DFT results

* α-Al2O3 (R-3c), Au on Al's site, charge -1, spin 1/2, about C1 symmetry, nucleus: Al with 6 O at 1.84 to 2.01 Å, 2.86 Å from the atom with the most spin: DD-PBE0 on HSE06 geometries ²⁷Al quadrupolar coupling constant 1.85 MHz, atomic spin population (Voronoi partitioning) -0.003 electrons
* wurtzite aluminum nitride (No. 186), Na(Al) defect, charge +2, spin 1, about C3v symmetry, nucleus: Al with 4 N at 1.87 to 1.91 Å, 3.25 Å from the atom with the most spin, mean of 3 alike: HSE06 (remark: the ground state is unsure; may be spin-contaminated) ²⁷Al quadrupolar coupling constant 5.70 MHz, quadrupolar asymmetry parameter ηQ 0.05, atomic spin population (Voronoi partitioning) 0.002 electrons, PAW-sphere s spin population of the atom 0.003 electrons, integrated p spin density inside the atomic PAW sphere 0.005 electrons, d contribution to the site's PAW-sphere spin magnetisation -0.004 electrons
* zircon-type ZrSiO₄, Al(Si) defect, charge 0, spin 1/2, about Cs symmetry, nucleus: Al with 4 O at 1.70 to 1.82 Å, part of the defect, 1.82 Å from the atom with the most spin: PBEsol on HSE06 geometries (remark: a lower, rearranged state exists; the sign means little, as η is near 1) ²⁷Al quadrupolar coupling constant 11.0 MHz
* disilicon dinitride oxide (No. 36), nearest-neighbor F(O)–Al(Si) pair, charge -1, spin 1/2, about C1 symmetry, nucleus: Al with 3 N at 1.83 to 1.87 Å and 1 F at 1.84 Å, part of the defect, 2.86 Å from the atom with the most spin: PBEsol on HSE06 geometries (remark: this charge is never the stable one) ²⁷Al quadrupolar coupling constant 9.08 MHz, atomic spin population (Voronoi partitioning) 0.123 electrons
* magnesium oxide (No. 225), nearest-neighbor Va(Mg)–Al(Mg) pair, charge +1, spin 1, about C2v symmetry, nucleus: Al with 6 O at 1.91 to 2.05 Å, part of the defect, 3.58 Å from the atom with the most spin: r2SCAN on HSE06 geometries ²⁷Al quadrupolar coupling constant -1.68 MHz, atomic spin population (Voronoi partitioning) -0.001 electrons
* hexagonal La2O3 (P-3m1), Al on La's site next to Al on La's site, charge +1, spin 1/2, about C1 symmetry, nucleus: Al with 4 O at 1.77 to 1.86 Å and 1 Al at 2.65 Å, part of the defect, 5.96 Å from the atom with the most spin: HSE06 ²⁷Al quadrupolar coupling constant 12.2 MHz, quadrupolar asymmetry parameter ηQ 0.26, atomic spin population (Voronoi partitioning) 0.000 electrons